At the r2SCAN meta-GGA level, Sc2RhSb [Fm-3m] shows a D_calc of 6.70 g cm⁻³, an energy relative to competing phases of 327 meV/atom, an atomization energy per atom of 4.78 eV per atom and an electronic DOS g(E_F) of 0.65 per eV per atom.